Simulation summary

Within LAK + Landauer transport, the Σ59 (7-13)[11-2] symmetric tilt grain boundary in fcc Au (remark: the same calculation in r2SCAN missed its lab check; a lower structure may exist) is found to have a specific resistance of 0.220 fΩ m², a ⟨R⟩, average electron reflection probability of 16.4 % and a Landauer conductance per unit cross-sectional area of 0.7433 ×10¹⁵ S/m².
the (30-34) twin boundary in WC-type TaN was studied in r2SCAN + Landauer transport (remark: this method missed its lab check on pure metals' clean boundaries; a lower structure may exist; sensitive to the cell, as the crystal has few channels), where its specific resistance equals 117 fΩ m², its ⟨R⟩, average electron reflection probability equals 77.1 % and its Landauer conductance per unit cross-sectional area equals 0.006611 ×10¹⁵ S/m².
Within r2SCAN + Landauer transport, the C54 TiSi2(001) / 7 atomic planes of N-terminated rock-salt TaN(111) / C54 TiSi2(001) junction (stacked bottom to top, 3:7:3 surface unit cells, max. strain 0.4%, successive twists of 18° and 18° between close-packed directions, a < b < c setting) (remark: this method missed its lab check on sharp joins of pure metals; an idealized interface; a layer is distorted or partly rebuilt) is found to have a specific resistance of 6.88 fΩ m², a ⟨R⟩, average electron reflection probability of 78.8 % and a Landauer conductance per unit cross-sectional area of 0.1145 ×10¹⁵ S/m².
the Σ11 (332)[1-10] symmetric tilt grain boundary in rock-salt TiC was studied in r2SCAN + Landauer transport (remark: this method missed its lab check on pure metals' clean boundaries; may not be converged), where its specific resistance equals 11.9 fΩ m², its ⟨R⟩, average electron reflection probability equals 79.8 % and its Landauer conductance per unit cross-sectional area equals 0.06711 ×10¹⁵ S/m².
the (3 1 0) anti-phase boundary with a 1/2[1 -1 1] shift in CsCl-structured OsAl was studied in LAK + Landauer transport (remark: the same calculation in r2SCAN missed its lab check on pure metals' clean boundaries), where its specific resistance equals 2.33 fΩ m², its ⟨R⟩, average electron reflection probability equals 75.1 % and its Landauer conductance per unit cross-sectional area equals 0.3227 ×10¹⁵ S/m².